First-principles data

We ran binary-encounter-Bethe (BEB) theory on Hartree-Fock orbitals with an ωB97M-V threshold on gaseous GaI2 (name: gallium diiodide) (remark: not checked against measurements) and found that its peak electron-impact TICS is 13.5 Å² and its E(σ_max) for electron-impact ionization is 55 eV.